Ag4AlGa3Se8 (C2, #5) (in the Ag4AlGa3S8 lattice) was studied in r2SCAN (remark: doubtful: the cells may differ in a second way, such as a distortion that only some of them made, so their differences needn't come from the stated change), where its electron effective mass equals 0.15 electron masses.